First-principles data

compound; case; functional; remark; ⁶⁹Ga quadrupole coupling constant [MHz]
GaN; nitrogen–silicon complex (N_i–Si_Ga), charge +1, spin 1/2, about Cs symmetry, nucleus: Ga with 4 N at 1.96 Å, 2.9 Å from the atom with the most spin; DD-PBE0 on HSE06 geometries; the sign means little, as η is near 1; 3.99